With r2SCAN, against HSE06's band edges, we obtain for the Na interstitial (Na(i)) in trigonal Ga2Al4O9 (P-3c1) a donor energy level below the bottom of the conduction band of 0.84 eV, an acceptor transition level relative to the valence band maximum of 5.78 eV and a deepest defect level measured from the nearest band edge of 0.84 eV.

With a hydrogen-like model (on r2SCAN's band mass), we obtain for the I interstitial (I(i)) in triclinic In4Sn3O12 (P-1) (remark: a hydrogen-like estimate) a donor energy level below the bottom of the conduction band of 0.01 eV.

Calculations on a Fe atom occupying a Ga lattice site (FeGa) in beta-Ga2O3 with r2SCAN, against HSE06's band edges yield a donor energy level below the bottom of the conduction band of 2.82 eV, an acceptor transition level relative to the valence band maximum of 3.99 eV and a deepest defect level measured from the nearest band edge of 1.36 eV.

With r2SCAN, against HSE06's band edges, we obtain for a Pd atom occupying an In lattice site (PdIn) in orthorhombic InS (Pnnm) a donor energy level below the bottom of the conduction band of 1.87 eV, an acceptor transition level relative to the valence band maximum of 1.04 eV and a deepest defect level measured from the nearest band edge of 1.04 eV.

With r2SCAN, against HSE06's band edges, we obtain for a Cl atom occupying an O lattice site (ClO) in orthorhombic Zn2TiO4 (Imma) a donor energy level below the bottom of the conduction band of 0.43 eV and a deepest defect level measured from the nearest band edge of 0.43 eV.

Calculations on the O interstitial (O(i)) in orthorhombic CaF2 (Pnma) with r2SCAN, against HSE06's band edges yield a donor energy level below the bottom of the conduction band of 8.04 eV, an acceptor transition level relative to the valence band maximum of 4.27 eV and a deepest defect level measured from the nearest band edge of 4.62 eV.

With r2SCAN, against HSE06's band edges, we obtain for an O antisite on the Lu site (OLu) in monoclinic LuTaO4 (P2/c) a donor energy level below the bottom of the conduction band of 5.24 eV, an acceptor transition level relative to the valence band maximum of 1.52 eV and a deepest defect level measured from the nearest band edge of 2.31 eV.

With r2SCAN, against HSE06's band edges, we obtain for the N interstitial (N(i)) in tetragonal Cd2GeSiP4 (I-4) a donor energy level below the bottom of the conduction band of 1.71 eV, an acceptor transition level relative to the valence band maximum of 1.03 eV and a deepest defect level measured from the nearest band edge of 1.03 eV.

Calculations on Cr on Ga's site in Ga7BN8 (Cm) with r2SCAN, against HSE06's band edges yield a donor energy level below the bottom of the conduction band of 1.51 eV, an acceptor transition level relative to the valence band maximum of 3.03 eV and a deepest defect level measured from the nearest band edge of 1.51 eV.

Calculations on the Ag interstitial (Ag(i)) in tetragonal Sr4Bi2O (I4mm) with r2SCAN+rVV10, against HSE06's band edges yield a donor energy level below the bottom of the conduction band of 0.05 eV and a deepest defect level measured from the nearest band edge of 0.05 eV.

With r2SCAN+rVV10, against HSE06's band edges, we obtain for a Ru atom occupying a Mg lattice site (RuMg) in monoclinic Mg3Se2S (Cc) a donor energy level below the bottom of the conduction band of 2.45 eV, an acceptor transition level relative to the valence band maximum of 2.90 eV and a deepest defect level measured from the nearest band edge of 1.40 eV.

Calculations on the Cu interstitial (Cu(i)) in monoclinic Ir3Si5 (P21/c) with a hydrogen-like model (on r2SCAN's band mass) (remark: a hydrogen-like estimate) yield a donor energy level below the bottom of the conduction band of 0.03 eV and a deepest defect level measured from the nearest band edge of 0.03 eV.

With r2SCAN, against HSE06's band edges, we obtain for Nb on W's site in Nb12WO33 (C2) a donor energy level below the bottom of the conduction band of 2.07 eV, an acceptor transition level relative to the valence band maximum of 1.37 eV and a deepest defect level measured from the nearest band edge of 1.37 eV.

With r2SCAN, against HSE06's band edges, we obtain for a Fe atom occupying a P lattice site (Fe(P)) in triclinic Zn6VO4(PO4)3 (P1) a donor energy level below the bottom of the conduction band of 3.47 eV, an acceptor transition level relative to the valence band maximum of 2.74 eV, a deepest defect level measured from the nearest band edge of 2.45 eV, a peak emission energy E_em of the defect of 1.65 eV and a defect capture barrier E_b (classical) of 0.62 eV.

With r2SCAN, against HSE06's band edges, we obtain for a N atom occupying an O lattice site (NO) in monoclinic AgMoO2(PO4) (P21/c) a donor energy level below the bottom of the conduction band of 2.42 eV, a deepest defect level measured from the nearest band edge of 1.44 eV, an acceptor transition level relative to the valence band maximum of 1.44 eV, a defect capture barrier E_b (classical) of 0.48 eV and an acceptor-related emission peak energy of 1.18 eV.

Calculations on a Cu self-interstitial (Cu(i)) in monoclinic Ba2Cu2S3 (C2/m) with r2SCAN+rVV10, against HSE06's band edges yield a donor energy level below the bottom of the conduction band of 0.37 eV, an acceptor transition level relative to the valence band maximum of 1.14 eV and a deepest defect level measured from the nearest band edge of 0.37 eV.

Calculations on interstitial Na in BaZn2O3 (Immm) with a hydrogen-like model (on r2SCAN's band mass) (remark: a hydrogen-like estimate) yield a donor energy level below the bottom of the conduction band of 0.01 eV and a deepest defect level measured from the nearest band edge of 0.01 eV.

Calculations on interstitial Fe in ZrSn2O6 (P-31m) with r2SCAN, against HSE06's band edges yield a donor energy level below the bottom of the conduction band of 0.98 eV, an acceptor transition level relative to the valence band maximum of 4.61 eV and a deepest defect level measured from the nearest band edge of 2.32 eV.

Calculations on the Cu interstitial (Cu(i)) in monoclinic Al4GeO8 (C2/m) with r2SCAN, against HSE06's band edges yield a donor energy level below the bottom of the conduction band of 1.33 eV, an acceptor transition level relative to the valence band maximum of 4.62 eV and a deepest defect level measured from the nearest band edge of 1.66 eV.

With r2SCAN+rVV10, against HSE06's band edges, we obtain for interstitial F in AuO (C2/m) a donor energy level below the bottom of the conduction band of 0.16 eV, an acceptor transition level relative to the valence band maximum of 0.67 eV and a deepest defect level measured from the nearest band edge of 0.16 eV.

Calculations on the C interstitial (C(i)) in orthorhombic ordered CdSe0.25S0.75 (Pmn21) with r2SCAN, against HSE06's band edges yield a donor energy level below the bottom of the conduction band of 0.40 eV and a deepest defect level measured from the nearest band edge of 0.63 eV.

Calculations on the H interstitial (H(i)) in orthorhombic Rb2LiAsO4 (Cmc21) with r2SCAN, against HSE06's band edges yield a donor energy level below the bottom of the conduction band of 2.04 eV, a deepest defect level measured from the nearest band edge of 2.04 eV, an acceptor transition level relative to the valence band maximum of 3.63 eV and a formation energy of H_i⁺ at the VBM relative to H2 gas of -1.67 eV.

Calculations on a Pd atom occupying an In lattice site (PdIn) in tetragonal ZnIn2SnP4 (I-42m) with r2SCAN, against HSE06's band edges yield a donor energy level below the bottom of the conduction band of 1.18 eV, an acceptor transition level relative to the valence band maximum of 0.68 eV, a deepest defect level measured from the nearest band edge of 0.68 eV, a peak emission energy E_em of the defect of 0.62 eV and a defect capture barrier E_b (classical) of 0.58 eV.

With r2SCAN, against HSE06's band edges, we obtain for the As interstitial (As(i)) in antifluorite Mg2C a donor energy level below the bottom of the conduction band of 0.17 eV and a deepest defect level measured from the nearest band edge of 0.40 eV.